compound, space group, case, method, remark, result
wurtzite gallium nitride, P6_3mc, "vacancy–Sc defect pair (V_Ga–Sc_Ga), charge 0, spin 3/2, about Cs symmetry, nucleus: Ga with 4 N at 1.92 to 1.95 Å, 1.92 Å from the atom with the most spin, mean of 2 alike", PBEsol on HSE06 geometries, the isotropic part lacks core polarization, isotropic hyperfine parameter a(⁶⁹Ga) -28.9 MHz; axial hyperfine coupling constant b of ⁶⁹Ga (with A∥ = a + 2b) -0.60 MHz
h-boron nitride, -, "vacancy–Be defect pair (V_B–Be_B), at the measured lattice, charge -1, spin 1/2, about C1 symmetry, nucleus: N with 1 B at 1.44 Å, 1 N at 1.59 Å and 1 Be at 1.75 Å, 2.66 Å from the atom with the most spin", r2SCAN on HSE06 geometries, in a test radical the isotropic part was over 25% off the all-electron value, ¹⁴N isotropic hyperfine coupling constant 17.5 MHz; nitrogen-14 anisotropic hyperfine parameter (A∥ − a)/2 2.36 MHz
Ga_Al substitutional defect near the Al2O3/GaN(0001) interface, -, "1.1 Å deep in a-Al2O3 on N-face GaN (000-1), interface 2, 1 N + 4 O neighbours", HSE06, one site in one model; shallow levels aren't counted, stable charge state across the GaN band gap 0.00 e
amorphous SrTiO3, -, "reaction Ti-O + NH3 → Ti-NH2 + H-O of one molecule with one Ti-O bond, at one 1.92 Å bond picked as typical, with the attacked Ti bonded to 5 O, and the leaving O to 3 Ti and 2 Sr at angles of 84°, 92°, 102° and 114° to the bond", PBE0-D3(BJ) on r2SCAN+rVV10 geometries, "barely checked against measurements; a learned potential made the glass; other bonds change too; probably about 0.2 eV too low, to judge by coupled cluster on molecules; the search is unsure in glasses with a metal; the attacked bond doesn't fully break", TS energy (relative to the isolated molecule and bare glass) 1.94 eV
"surface Co(CH2CHCH2)(CO)3 splitting into Co(CO)3 and CH2CHCH2, all adsorbed, on Co/Si-terminated CoSi(100) precovered with 2.6 N(CH3)2 per nm²", -, in-plane cell area 1.56 nm², harmonic transition-state theory on optB88-vdW//rev-vdW-DF2, "the same calculation in rev-vdW-DF2 missed its lab check on clean surfaces' barriers; the path may rise further; only an estimate, as no saddle converged; may be too fast, as any rise to the separated fragments isn't counted; further bonds break past the saddle", "log10 of the reactive sticking probability at 300 °C, assuming no blocking by the layer 0.0"
dissociation of adsorbed SiHCl3 into SiHCl2* and Cl* on the Ru/Si-terminated (110) surface of CsCl-type RuSi at an O precoverage of 12.3 nm⁻², -, in-plane cell area 0.97 nm², rev-vdW-DF2, "the layer has a lower arrangement that the search missed; the barrier may be too high, as the path starts above the reactants' lowest state; the surface itself rearranges; counts from the reactant's rearranged layer; the top may be too high, as its layer is in a higher form than the reactant's; the search may have missed a lower arrangement of the layer; may include a further rebuilding of the surface", silicon-chlorine distance in the activated complex (bond being broken) 2.37 Å; TS imaginary mode frequency with a frozen slab (absolute value) 98 1/cm; transition-state net Bader charge of the adsorbate -0.28 e; ΔZPE‡ (forward) -0.03 eV
a Si dangling bond (backed by three O) with added OH near the interface of SiO2 on Si0.75Ge0.25(001) strained to Si, -, 3.6 Å into the amorphous SiO2 from interface 2, HSE06, one site in one model; shallow levels aren't counted; a lower structure may be missing, stable charge state across the Si0.75Ge0.25 band gap 0.00 e
hexagonal Ge3N4 (germanium nitride), P6_3/m, "β-Si3N4 structure, (0001)[-12-10] shear, other stress components relaxed", r²SCAN, -, ΔV/V_0 at shear strain γ = 21% -1.9 %; ΔV/V_0 at shear strain γ = 24.5% -2.8 %; ΔV/V_0 at shear strain γ = 24.9% -3.0 %